Compound & Symmetry & System & Functional & a-axis κ$_{ph}$ within one 100 nm crystallite [W/(m·K)] & Lattice contribution to the thermal conductivity along b within one grain of size 100 nm [W/(m·K)] & Lattice contribution to the thermal conductivity along c within one grain of size 100 nm [W/(m·K)] \\
\hline
PSe & C2/m & absolute temperature 300 K & r2SCAN+rVV10 & 0.62 & 10 & 0.87 \\
Sr$_2$MnTiO$_6$ & P4/mmm & absolute temperature 600 K & r2SCAN+U & 3.5 & 3.5 & 4.3 \\
ilmenite-type MnGeO3 & R-3 & at 600 K & r2SCAN+U & 4.3 & 4.3 & 3.0 \\
AgAlSnTe$_4$ & I$\bar{4}$ & absolute temperature 600 K & r2SCAN+rVV10 & 0.71 & 0.71 & 0.80 \\
Nd$_3$GaO$_6$ & Cmc2$_1$ & absolute temperature 600 K & r²SCAN & 1.9 & 1.7 & 2.3 \\
scheelite-type LiScF$_4$ & - & absolute temperature 600 K & r²SCAN & 2.7 & 2.7 & 3.0 \\
CrSb$_3$(PO$_4$)$_6$ & R3 & absolute temperature 300 K & r2SCAN+U & 1.6 & 1.6 & 1.7 \\
InSnTe & R$\bar{3}$m & absolute temperature 600 K & r2SCAN+rVV10 & 1.7 & 1.7 & 0.34 \\
GdBi$_2$O$_4$Br & P4/mmm & absolute temperature 300 K & r²SCAN & 6.6 & 6.6 & 0.77 \\
NaSr2AlP3 & C2/m & at 300 K & r²SCAN & 0.85 & 1.1 & 0.87 \\
Zr$_2$O(PO$_4$)$_2$ & Cmce & absolute temperature 600 K & r²SCAN & 2.6 & 2.4 & 2.5 \\
PbSe & Cm & at 300 K & r2SCAN+rVV10 & 0.52 & 0.81 & 0.62 \\
GeO$_2$ & I$\bar{4}$2d & absolute temperature 600 K & r²SCAN & 3.8 & 3.8 & 2.6 \\
La$_3$SiN$_4$F & Pnma & absolute temperature 600 K & r²SCAN & 1.5 & 1.4 & 1.2 \\
Sr8Fe2Ru2O13 & C2/m & at 600 K & r2SCAN+U & 1.7 & 1.9 & 1.9 \\
Cd$_2$OS & I$\bar{4}$2d & absolute temperature 300 K & r²SCAN & 3.4 & 3.4 & 3.2 \\
CoGeF$_6$ & R$\bar{3}$ & absolute temperature 600 K & r2SCAN+U & 2.5 & 2.5 & 3.2 \\
LaS2 & Pnma & at 600 K & r²SCAN & 1.3 & 1.1 & 1.4 \\
La$_3$MgAlS$_7$ & P6$_3$ & absolute temperature 600 K & r²SCAN & 0.81 & 0.81 & 1.3 \\
Ba$_3$(BO$_3$)P & P6$_3$/mmc & absolute temperature 300 K & r²SCAN & 1.4 & 1.4 & 0.99 \\
PdSnSe$_3$ & C2/m & absolute temperature 600 K & r2SCAN+rVV10 & 0.41 & 5.1 & 0.35 \\
In$_2$Te$_3$ & Imm2 & absolute temperature 300 K & r2SCAN+rVV10 & 2.3 & 1.0 & 0.89 \\
CoSnF$_6$ & R$\bar{3}$ & absolute temperature 600 K & r2SCAN+U & 2.2 & 2.2 & 2.8 \\
AuInS$_2$ & R$\bar{3}$m & absolute temperature 600 K & r²SCAN & 2.1 & 2.1 & 4.9 \\